First-principles data

1. Sr2Ca2Bi2O [I4/mmm]: r²SCAN+rVV10 volume per atom 28 Å³ per atom